La3CuSnSe7 (space group P63), +2% biaxial strain in the (0001) plane, other dimensions held
functional: PBEsol0
calculated smallest direct gap: 3.045 eV

VNbCu2O6 (space group R3), -4.5% uniaxial strain along [0001], other dimensions held
functional: r²SCAN
mean distance to the nearest neighbour: 1.882 Å
shortest distance from Cu to its first shell of neighbours: 2.009 Å
longest distance from Cu to its first shell of neighbours: 2.240 Å

CH3Br (space group P21/c), on the lattice of CH3Cl
functional: PBEsol+D3(BJ)
mean electron mass: 1.85 electron masses

Bi6Y5La (space group C2/m), -1.6% uniaxial strain along [100]
functional: r²SCAN
longest distance from Y to its first shell of neighbours: 3.189 Å
mean transverse strain: 0.471 %

Nb9Cr (space group P4/mmm)
functional: PBEsol
density of states within about 0.2 eV of the Fermi level: 1.387 states/eV per atom

B19 RhMo, +2% biaxial strain in the (100) plane, other dimensions held
functional: AM05
calculated band gap: 0.0 eV
expt.: unstrained RhMo (phase not stated): band gap = 0 eV (a metal, no gap)

NdSH (space group P4/nmm)
functional: r²SCAN
net moment: 1.0 μB per atom

Ge2SnSiO8 (space group Pmmm)
functional: r²SCAN
hole mass (harmonic mean over directions): 1.480 m_e

Pb2S3 (space group P21/c)
functional: r²SCAN
volume: 26 Å³ per atom

Ga3AlIn2Se6 (space group P-1), P-1 order with 20% unlike pairs
functional: rev-vdW-DF2
energy of formation: -0.5 eV per atom

CoPt2W (space group Cmcm)
functional: EAM (force field)
volume: 15 Å³ per atom

alpha-tungsten hexachloride, +2.25% shear strain between [1-100] and [11-20]
functional: mTASK
remark: doubtful
mean electron mass: 1.85 electron masses

Y4Na4Ba (space group I4/mmm)
functional: PBEsol
remark: doubtful
volume: 34 Å³ per atom

ZnLiNaTe2 (space group I-4m2)
functional: LDA
volume: 24 Å³ per atom

CCl3F3Ge (space group C2/m)
functional: rVV10
energy of formation: -1.3 eV per atom

Co3C (tricobalt carbide) (space group R-3c)
functional: PBEsol
net moment: 0.5 μB per atom